CoNiAl2 (P4/mmm) was studied in PBE, where its magnetic moment per atom equals 0.15 Bohr magnetons per atom.

Within LDA, the full-Heusler VMn2Al(110) surface (t_film = 8.1 Å) (remark: doubtful) is found to have a magnetic moment per atom of 0.62 Bohr magnetons per atom.

Within PBE, the CoAg(10-10) surface (R-3m, No. 166) (t_film = 4.7 Å) is found to have a magnetic moment per atom of 0.89 Bohr magnetons per atom.

The (111) surface of WCo3 (Pm-3m) (6.2 Å film) was studied in PBE, where its magnetic moment per atom equals 0.38 Bohr magnetons per atom.

Within PBE, the RhCo4Ni2(11-20) surface (R3m, No. 160) (t_film = 6.4 Å) is found to have a magnetic moment per atom of 1.32 Bohr magnetons per atom.

Within PBE, the CoPdNi(100) surface (I4mm, No. 107) (t_film = 3.9 Å) is found to have a magnetic moment per atom of 1.01 Bohr magnetons per atom.

Within PBEsol, CoTi (Pm-3m, No. 221) (remark: doubtful) is found to have a magnetic moment per atom of 0.28 Bohr magnetons per atom.

Within PBE, the Tl2FeGeTe4(100) surface (I-42m, No. 121) (t_film = 12.3 Å) is found to have a magnetic moment per atom of 0.50 Bohr magnetons per atom.

Within rSCAN, Mo3Fe3Ge2 (Pmmm) is found to have a magnetic moment per atom of 0.93 Bohr magnetons per atom.

the perovskite yttrium chromite(001) surface (t_film = 10.4 Å) was studied in LDA (remark: not the ground state), where its magnetic moment per atom equals 0.60 Bohr magnetons per atom.

HfTiV2O8 (Cm, No. 8) was studied in PBEsol, where its magnetic moment per atom equals 0.17 Bohr magnetons per atom.

Within r2SCAN+rVV10, the NiAs-type chromium antimonide(10-10) surface (P63/mmc, No. 194) (t_film = 3.4 Å) is found to have a magnetic moment per atom of 1.60 Bohr magnetons per atom.

Within PBEsol, the (0001) surface of CrSn2 (P6422) (12.4 Å film) is found to have a magnetic moment per atom of 1.01 Bohr magnetons per atom.

nickel (Ni) was studied in AM05, where its magnetic moment per atom equals 0.65 Bohr magnetons per atom. When it is measured, the saturation moment per atom is 0.6 μB (bulk).

Within r2SCAN, the Fe2Co5(100) surface (C2/m, No. 12) (t_film = 11.8 Å) is found to have a magnetic moment per atom of 2.15 Bohr magnetons per atom.

Within PBE, the (11-20) surface plane of iron palladium (FePd) (R-3m, No. 166) (t_film = 8.0 Å) is found to have a magnetic moment per atom of 1.64 Bohr magnetons per atom.